DFT results

optB88-vdW gives fluorite-type NiSi2 a computed electronic band gap of 0.00 eV.
PBEsol predicts that AlScGaN3 [I4mm] has a lattice parameter a of 3.043 Å, a c of 12.61 Å, a density of 5.223 g/cm3, a ⟨d_NN⟩ of 2.030 Å and a shortest interatomic distance of 1.986 Å.
PBEsol gives the N_C defect (next to 4 Ta and 2 Zr) in Ta4ZrC5 [I4/m] (substituted fraction x = 1/15) a substitutional energy of -1.45 eV.
PET-MAD-S 1.6 (machine-learned potential) predicts that the (100) surface of MoPt [Pmma] (4.5 Å film) has an E_surf of 2.29 J/m².
rev-vdW-DF2 gives a nanosheet of MoSSe [C2/m] (1 ML) a harmonic mean of the directional hole effective masses of 0.627 m₀.
PBE predicts that the (100) face of SiGeN2O [P2_1] (slab thickness = 9.7 Å) has a computed electronic band gap of 2.70 eV.
r2SCAN predicts that marcasite-type OsP2 [Pnnm] has a computed lowest direct bandgap of 1.184 eV.
PBEsol predicts that the (11-20) face of Al6ThLu [P-6m2] (slab thickness = 15.7 Å) has a density of states within about 0.2 eV of the Fermi energy of 0.470 states/eV per atom.